K2SnSe3 (P-1): theory against experiment

Density: calculated: DFT-PBEsol 3.654 g/cm³; HSE06+D3 3.87 g/cm³; r²SCAN+rVV10 3.69 g/cm³; DFT-HSE06 3.44 g/cm³; DFT-r2SCAN 3.544 g/cm³ | lab: 3.53 g/cm³ (triclinic, single crystal, calculated from X-ray cell)